Calculated properties

* VMoRh2 (space group Cmmm): r2SCAN meta-GGA calculated band gap 0.0 eV
* Ag1 Na1 Rb1 Sb1 (space group #11): HSE06 hybrid DFT calculated band gap 1.1 eV
* Ir1 Mg2 P1 (space group #38): HSE06 hybrid DFT calculated band gap 0.0 eV
* N2 S1 Te2 Y4 (space group #12): HSE06 hybrid DFT calculated band gap 1.0 eV
* Au2 Si1 (space group #33): HSE06 hybrid DFT calculated band gap 0.0 eV
* C11H9N3 (space group #2): r²SCAN+rVV10 calculated band gap 2.8 eV
* Fe1 H7 Li3 (space group #8): HSE06 hybrid DFT calculated band gap 4.4 eV
* C12H12O3SeW (space group #2): r²SCAN+rVV10 calculated band gap 2.2 eV
* Cs1 Mo1 O8 P2 (space group #14): HSE06 hybrid DFT calculated band gap 3.2 eV
* Cl8 Cs2 Th1 (space group #12): HSE06 hybrid DFT calculated band gap 4.4 eV
* NaFe2Cl6 (space group C2): HSE06 hybrid DFT calculated band gap 1.8 eV
* LaAgI4 (space group C2/m): r²SCAN+rVV10 calculated band gap 2.0 eV
* As2 Ba1 Co1 Ni1 (space group #119): r2SCAN meta-GGA calculated band gap 0.0 eV
* Ni2 Zn13 (space group #2): r2SCAN meta-GGA calculated band gap 0.0 eV
* Pd4 Sb4 Zr3 (space group #121): HSE06 hybrid DFT calculated band gap 0.9 eV
* At1 Gd1 O1 (space group #129): HSE06 hybrid DFT calculated band gap 3.6 eV
* La2NpO6 (space group C2/m): HSE06 hybrid DFT calculated band gap 2.1 eV
* P-Cu2MoS4: r²SCAN+rVV10 calculated band gap 1.1 eV
* La2 Mg1 O6 Ru1 (space group #148): r2SCAN meta-GGA calculated band gap 0.4 eV
* Ca1 In9 Rh2 (space group #191): r2SCAN meta-GGA calculated band gap 0.0 eV
* Na2BaMnF6 (space group R3): HSE06 hybrid DFT calculated band gap 5.2 eV
* Au1 Cs1 H3 K1 (space group #194): r2SCAN meta-GGA calculated band gap 2.6 eV
* Mg2Si2AsP3 (space group C2): r2SCAN meta-GGA calculated band gap 1.6 eV
* Cu1 Hf4 Si4 (space group #12): r2SCAN meta-GGA calculated band gap 0.0 eV